Computed values

A Ga atom (bonded to 4 O at 1.83 to 1.86 Å) (the higher in coupling of 2 such) in amorphous In-Ga-Zn oxide (In:Ga:Zn = 2:3:1) (defect-free, quenched sample 5) was studied in r²SCAN (remark: such values missed their lab check; a learned potential made the glass), where its C_Q (e²qQ/h) of ⁷¹Ga equals -9.0 MHz and its quadrupole asymmetry parameter η equals 0.67.